Calculated properties

RPBE predicts that InAl2As3 [P3m1] has a cell volume per atom of 26.1 Å^3/atom.